Simulation summary

crystal	case	method	remark	result
β-phase Si3N4 (0001) surface functionalized with NH2 at 6.0 groups/nm² and NH at 6.0 groups/nm²	etch step (*N)2(*NH)Si(OH) + H2O(g) → (*N)2Si(OH)2···*NH2 (H2O adding across the Si-N back bond (to *NH)), periodic slab with a lateral area of 1.50 nm²	HSE06-D3(BJ)//r2SCAN+rVV10 with a CCSD(T) cluster correction	r2SCAN+rVV10 missed its lab check on barriers	activation barrier (from the adsorbed state) 2.21 eV; transition-state energy (relative to the separated reactants) 1.70 eV; reverse barrier 0.61 eV
clean (0001) facet of Ru	reaction Zr(NMe2)4 → C8H23N4Zr* + H* (by C-H scission; Zr(NMe2)4 = tetrakis(dimethylamido)zirconium), lateral cell area: 1.01 nm²	rev-vdW-DF2//r2SCAN+rVV10	r2SCAN+rVV10 missed its lab check on barriers; crowded by its periodic images	activation barrier (from the adsorbed state) 0.39 eV; transition-state energy (relative to the separated reactants) -2.96 eV